* interstitial O near the interface of amorphous Al2O3 on amorphous In3GaZn2O8, 2.7 Å into the amorphous In3GaZn2O8 from interface 1, bonded to 1 In + 1 O + 1 Zn at charge +1, bonded to 2 Ga + 1 In at charge -2: HSE (remark: one site in one model; one charge is only metastable; the glass itself may hold the carrier; the defect moves or rebonds away from this site; not converged with the cell's size; this method missed its lab check) (0/-1) charge transition level above the a-In<sub>3</sub>GaZn<sub>2</sub>O<sub>8</sub> VBM 2.34 eV, separation between the amorphous In<sub>3</sub>GaZn<sub>2</sub>O<sub>8</sub> conduction-band edge and the 0/-1 trap level, E<sub>C</sub> − E<sub>t</sub> -0.07 eV, (0/-1) charge transition level above the a-Al<sub>2</sub>O<sub>3</sub> VBM 2.17 eV, separation between the amorphous Al<sub>2</sub>O<sub>3</sub> conduction-band edge and the 0/-1 trap level, E<sub>C</sub> − E<sub>t</sub> 3.27 eV
* Ga_Hf near the a-HfO<sub>2</sub>/a-In<sub>3</sub>GaZn<sub>2</sub>O<sub>8</sub> interface, at a depth of 0.1 Å in amorphous In<sub>3</sub>GaZn<sub>2</sub>O<sub>8</sub> from interface 1, 6-fold coordinated by O: HSE (remark: one site in one model; a metastable level; the glass itself may hold the carrier; this method missed its lab check) (0/-1) charge transition level above the a-In<sub>3</sub>GaZn<sub>2</sub>O<sub>8</sub> VBM 0.93 eV, separation between the amorphous In<sub>3</sub>GaZn<sub>2</sub>O<sub>8</sub> conduction-band edge and the 0/-1 trap level, E<sub>C</sub> − E<sub>t</sub> 1.33 eV, (0/-1) charge transition level above the a-HfO<sub>2</sub> VBM 1.34 eV, separation between the amorphous HfO<sub>2</sub> conduction-band edge and the 0/-1 trap level, E<sub>C</sub> − E<sub>t</sub> 4.21 eV